orthorhombic Sc2AlN3 (No. 71) / MACE-MPA-0 (machine-learned potential) / energy of formation: -1.63 eV/atom
tetragonal SrTi2SnS6 (No. 123), at 2 GPa / vdW-DF / density of states within about 0.2 eV of the Fermi level: 0.284 states/eV per atom
MnFePtNi (Pmmm), +1.6% biaxial strain in the (010) plane / WC / density of states within about 0.2 eV of the Fermi level: 1.104 states/eV per atom / mean Fermi velocity: 2.890 10⁵ m/s / spin polarisation near the Fermi level: -37.14 % / largest spin moment on one atom: 3.260 μB
tetragonal TiTaNbCo9 (No. 99) / RPBE / density of states within about 0.4 eV of the Fermi level: 1.097 states/eV per atom